Calculated properties

NiCoS2 (space group P-4m2) was studied in PBEsol+DMFT, where its largest screened d-shell local moment in the paramagnetic phase equals 0.514 μ_B, its largest unscreened (instantaneous) d-shell local moment equals 1.617 μ_B and its ratio of the quasiparticle effective mass to the band mass equals 1.533.
CaZrP2O8 (space group C2/m) was studied in r2SCAN+D3(BJ) (remark: doubtful), where its hole effective mass mh* harmonically averaged over directions equals 3.424 m_e.